Calculated properties

| Crystal | Symmetry | System | Functional | Result |
|---|---|---|---|---|
| AlB2-type YB₂ | P6/mmm | - | r2SCAN | phonon-limited resistivity at 300 K along the best direction in r2SCAN, with any correction for spin-orbit coupling 14.10 μΩ cm |
| hexagonal Ti₅Si₃ | - | - | r2SCAN | phonon-limited resistivity at 300 K along the best direction in r2SCAN, with any correction for spin-orbit coupling 30.14 μΩ cm |
| ScRh6Ge4 | P-6m2 | - | r2SCAN | phonon-limited resistivity at 300 K along the best direction in r2SCAN, with any correction for spin-orbit coupling 28.41 μΩ cm |
| LiScSi₂ | Cmcm | - | r2SCAN | phonon-limited resistivity at 300 K along the best direction in r2SCAN, with any correction for spin-orbit coupling 19.73 μΩ cm |
| YMg2In3 | P4/mmm | spin-orbit: if heavy | r2SCAN | phonon-limited resistivity at 300 K along the best direction in r2SCAN, with any correction for spin-orbit coupling 13.03 μΩ cm; ratio of the highest to the lowest resistivity by direction in r2SCAN, with any correction for spin-orbit coupling 1.62; phonon-limited resistivity at 77 K by Ziman's formula in r2SCAN, with any correction for spin-orbit coupling 2.87 μΩ cm; rise of the phonon-limited resistivity with temperature at 300 K in r2SCAN, with any correction for spin-orbit coupling 0.350 % per K; Drude lifetime of the electrons at 300 K in r2SCAN, with any correction for spin-orbit coupling 13.3 fs; plasma energy in r2SCAN, with any correction for spin-orbit coupling 4.97 eV |
| Y₄GeS₃ | Pm-3m | spin-orbit: if heavy | r2SCAN | phonon-limited resistivity at 300 K along the best direction in r2SCAN, with any correction for spin-orbit coupling 25.95 μΩ cm; ratio of the highest to the lowest resistivity by direction in r2SCAN, with any correction for spin-orbit coupling 1.00; phonon-limited resistivity at 77 K by Ziman's formula in r2SCAN, with any correction for spin-orbit coupling 3.86 μΩ cm; rise of the phonon-limited resistivity with temperature at 300 K in r2SCAN, with any correction for spin-orbit coupling 0.366 % per K; Drude lifetime of the electrons at 300 K 10.0 fs; plasma energy in r2SCAN 4.35 eV |
| Ti2NbAl5 | I4/mmm | - | r2SCAN | phonon-limited resistivity at 300 K along the best direction in r2SCAN, with any correction for spin-orbit coupling 29.57 μΩ cm |
| Ti₄BN₂ | Cmcm | - | r2SCAN | phonon-limited resistivity at 300 K along the best direction in r2SCAN, with any correction for spin-orbit coupling 29.02 μΩ cm |
| AlTi₄N₃ MAX phase | - | - | r2SCAN | phonon-limited resistivity at 300 K along the best direction in r2SCAN, with any correction for spin-orbit coupling 43.95 μΩ cm |
| Sc2InS | R-3m | - | r2SCAN | phonon-limited resistivity at 300 K along the best direction in r2SCAN, with any correction for spin-orbit coupling 25.12 μΩ cm |
| Rh₆Zn₅Ga | Cmmm | - | r2SCAN | phonon-limited resistivity at 300 K along the best direction in r2SCAN, with any correction for spin-orbit coupling 4.06 μΩ cm |
| Zr₄CuGa | I422 | - | r2SCAN | phonon-limited resistivity at 300 K along the best direction in r2SCAN, with any correction for spin-orbit coupling 74.23 μΩ cm |
| PrNi₂B₂C | I4/mmm | - | r2SCAN | phonon-limited resistivity at 300 K along the best direction in r2SCAN, with any correction for spin-orbit coupling 14.14 μΩ cm |
| La₂Pd₂₁P₆ | Fm-3m | - | r2SCAN | phonon-limited resistivity at 300 K along the best direction in r2SCAN, with any correction for spin-orbit coupling 60.47 μΩ cm |